Simulation summary

Au4Bi4O4Se3S (Imm2, no. 44)
functional: SG4
remark: doubtful: it includes the strain energy of another functional's geometry
ΔH_mix relative to AuBiOS (Cmme) and AuBiOSe (Cmme): 1.981 meV/atom